Computed values

Formula, Space group, Case, Functional, Result
BeAlVO4, P4122, -, DFT-r2SCAN, modulus of rigidity (G) 146 GPa; E 359 GPa
Ag4KNaO8V2, P-1, -, r2SCAN+rVV10, conduction-band effective mass 1.34 mₑ
Zr7Nb6N15, C2/m, -, DFT-r2SCAN, total magnetic moment per atom 0.00 μB/atom
BaCu4KNaO8, P2_1/m, -, r2SCAN+U, modulus of rigidity (G) 24 GPa; E 63 GPa
AlInPd4, P4/nmm, -, r2SCAN+rVV10, calculated energy gap 0.00 eV
N3RbZr2, P-3m1, -, r2SCANh, volume per atom 14.8 Å³/atom
Bi15Co13Zr15, R3m, -, DFT-r2SCAN, volume per atom 20.4 Å³/atom
KBaPdTaO6, P63mc, -, r2SCAN+rVV10, bulk modulus B0 156 GPa
HfO25V9, P-1, -, r2SCAN+U, volume per atom 12.7 Å³/atom
As4Ca2Cu6Li4S13 (110) surface, I-42m, -, DFT-r2SCAN, surface energy γ 0.41 J/m^2
Bi2S, P2/m, -, r2SCAN+rVV10, formation energy from the elements -0.20 eV/atom
Al3Cu4NiS8, P-4, "neutral copper vacancy, Cu-rich", DFT-r2SCAN, defect formation energy 0.81 eV
CsIr4Si4Th (001) surface, P4/mmm, -, DFT-r2SCAN, surface energy γ 0.35 J/m^2
Na2In2Te3, C2/m, -, DFT-r2SCAN, formation energy from the elements -0.78 eV/atom
AlNi10V3, C2/m, -, DFT-HSE06, calculated energy gap 0.00 eV
La2PRbS2, P-3m1, -, DFT-HSE06, calculated min. direct gap 2.08 eV; calculated Eg (with SOC) 1.71 eV
As2CdS2SiZn2, P-4m2, -, DFT-r2SCAN, ρ 4.60 g cm⁻³; decomposition energy ΔEd (compound minus competing phases) 46 meV per atom; cohesive energy Ec 3.09 eV/atom
Ba2H4O, P2_1/m, -, r2SCAN+rVV10, calculated energy gap 3.68 eV
double perovskite lanthanum zinc titanate, -, -, DFT-r2SCAN, bulk modulus B0 165 GPa
Be2SeS, Pmc21, -, "HSE06 with spin-orbit coupling where it matters, at 300 K", HSE06 hole DOS mass 0.62 mₑ
SmMgSi, I4/mmm, -, DFT-r2SCAN, formation energy from the elements -0.61 eV/atom
AsCa4LaSe4, I4/m, -, DFT-HSE06, calculated min. direct gap 1.47 eV; calculated Eg (with SOC) 1.45 eV
BaCuLaSi2Zn, P3m1, -, DFT-r2SCAN, ρ 5.32 g cm⁻³; decomposition energy ΔEd (compound minus competing phases) 16 meV per atom; cohesive energy Ec 4.00 eV/atom; D(EF) 0.31 per eV per atom
AsCd2Se2Y, P-3m1, -, r2SCAN+rVV10, total magnetic moment per atom 0.00 μB/atom